Task: estimate the PBEsol on r²SCAN geometries result for interstitial N (2.1 Å into the amorphous HfO2 from the electrode's outer plane; nearest its centre are N at 0.0 Å, Ti at 1.9 Å and Hf at 2.1 Å) in a stack of a-HfO$_{2}$/a-SiO$_{2}$ between TiN(001) electrodes with 1.7 extra O atoms per nm² (remark: atoms' shifts narrowly missed their lab check; one small model of the interface; includes a wider rearrangement of the stack).
Answer: initial-state O 1s XPS shift produced by the defect at a single atomic site 3.4 Å from its center -0.16 eV, initial-state Ti 2p XPS shift produced by the defect at a single atomic site 3.5 Å from its center 0.06 eV and initial-state O 1s XPS shift produced by the defect at a single atomic site 3.6 Å from its center -0.33 eV

Task: estimate the HSE06-D3(BJ)//r²SCAN+rVV10 result for the reaction [C2H3O2]* + Hf(OtBu)4 → OtBu* + [C2H3O2]Hf(OtBu)3 (Hf(OtBu)4 = tetrakis(tert-butoxo)hafnium) at a full inhibitor layer of acetic acid (bound by AcOH + OH* → C2H3O2* + H2O; 3.4 per nm²) on amorphous SiO$_{2}$ with 4.1×10¹⁴ OH/cm² (in-plane cell area 1.45 nm²) (remark: not checked against measurements; an unconfirmed saddle; one patch of a glass that a learned potential made; the slab has a lower form).
Answer: E$_{TS}$ − E(separated reactants) 0.14 eV and transition-state energy relative to the adsorbed state 1.32 eV

Q: What does transition-state theory on rev-vdW-DF2//r²SCAN+rVV10 give for Mo(CO)6 adsorbed on a full inhibitor layer of (dimethylamino)trimethylsilane (bound by SiMe3(NMe2) → SiC5H14N* + ½ H2; 2.0 per nm²) on W(110) (clean surface) (supercell area 1.48 nm², p$_{gas}$ = 10 Pa) (remark: not checked against measurements; it binds more strongly between the inhibitors; with estimated vibrations)?
A: The base-10 logarithm of the equilibrium fractional coverage of the intact adsorbate at 250 °C, without reactions is -9.8.

Task: estimate the transition-state theory on r²SCAN+rVV10 result for the reaction Hf(NMe2)4 → C8H23HfN4* + H* (by C-H scission; Hf(NMe2)4 = tetrakis(dimethylamido)hafnium) at a full inhibitor layer of ethanethiol (bound by EtSH → C2H5S* + ½ H2; 6.3 per nm²) on bare Ru(0001) (1.57 nm² cell, gas at 10 Pa) (remark: not checked against measurements; a product has no bond to the surface, and might desorb; assumes that the H is carried off; with estimated vibrations).
Answer: log10 of the site-normalized net reaction rate in s⁻¹ at 150 °C, with competing channels neglected -30.7, log10 of the site-normalized net reaction rate in s⁻¹ at 250 °C, with competing channels neglected -26.1 and log10 of the site-normalized net reaction rate in s⁻¹ at 350 °C, with competing channels neglected -23.0

Q: What does ωB97M-V//ωB97X-D3(BJ) give for the gas-phase dissociation TaF5(SMe2)⁺ (in loosely held pieces) → TaF4(SMe2)⁺ + F (remark: not checked against measurements)?
A: The 0 K dissociation energy is 3.37 eV.

Q: What does DFT-r2SCAN give for the 11 O atoms (those within 4 Å of the defect) at an O vacancy (charge +2; the missing O was bonded to 2 In and 2 Zn; nearest metals In at 2.4 Å, Zn at 2.7 Å, In at 2.8 Å, Zn at 3.2 Å and In at 3.6 Å) in amorphous 2:1:2 indium-gallium-zinc oxide (remark: not checked against measurements; a learned potential made the glass; includes a lasting rearrangement of the glass; without the cell's charged background, about 0.2 eV higher per unit of positive charge)?
A: The average defect-induced change in the initial-state O 1s binding energy of the same atoms is 0.06 eV.

Q: What does transition-state theory on rev-vdW-DF2//r²SCAN+rVV10 give for the reaction H* + H* → H2(g) (recombinative desorption) at the two atoms of one dimer (Ge-H and Ge-H) on H-covered pseudomorphic Si$_{0.5}$Ge$_{0.5}$(001)-2×1 with the in-plane lattice of Si, film strain −2.0% (in-plane supercell area 2.36 nm²) (remark: r2SCAN+rVV10 missed its lab check on barriers; a higher saddle may lie on the way; one random arrangement of the alloy; other bonds change too; the surface rearranged as it relaxed)?
A: The log10 of the rate constant in s⁻¹ at 400 °C is -0.5, the log10 of the rate constant in s⁻¹ at 600 °C is 2.8, the log10 of the rate constant in s⁻¹ at 800 °C is 4.8 and the log10 of the rate constant in s⁻¹ at 1000 °C is 6.3.

Q: What does ωB97M-V/C-PCM//B3LYP-D4 give for the aqueous cleavage of the Si-O bond of Si(OH)-O at a bridgehead of the cage Si(OSiH2O)3SiH (a cluster model of SiO2) by F⁻ (extra explicit waters: 3, etchant: 1 M, mechanism: associative) (remark: this method missed its lab check; the change with temperature is unreliable)?
A: The lg(k/s⁻¹) per bond from Eyring theory at 80 °C and c(etchant) = 1 mol/L is 3.8.

Task: estimate the DFT-r2SCAN result for oxygen interstitial in low-density a-InGaZnO$_{4}$ with a density of 5.53 g cm⁻³ (charge -2, as an oxide ion, with O bonded to Zn at 1.95 Å, In at 2.06 Å, In at 2.18 Å) (remark: a learned potential made the glass).
Answer: largest harmonic vibrational wavenumber with only the defect atoms free to move 534 cm^-1 and Bader effective charge of that O -1.28 e

Task: estimate the RPBE//rev-vdW-DF2 result for F loss from adsorbed Mo(NH)F$_{6}$ to give Mo(NH)F$_{5}$* and F* on β-Mo$_{2}$N(001) with Mo/N termination.
Answer: reaction barrier measured from the adsorbed reactant 0.06 eV

Task: estimate the ωB97M(2)//PBE0-D3(BJ) result for the gas-phase reaction V(NEt2)4 → VH(NEt2)3 + EtN=CHMe (remark: not checked against measurements).
Answer: enthalpy of activation at 298 K (one step) 192.6 kJ mol⁻¹

Task: estimate the r²SCAN with spin–orbit coupling result for alpha-lanthanum (r2SCAN-relaxed structure) (remark: the structure isn't fully relaxed; the lattice has imaginary phonons at 295 K in one or more functionals).
Answer: Sharvin conductance per unit area through the (0001) plane 0.601 ×10¹⁵ S/m², Sharvin conductance per unit area through the (10$\bar{1}$0) plane 0.549 ×10¹⁵ S/m², Sharvin conductance per unit area through the (11$\bar{2}$0) plane 0.551 ×10¹⁵ S/m² and Sharvin conductance per unit area through the (10$\bar{1}$1) plane 0.561 ×10¹⁵ S/m²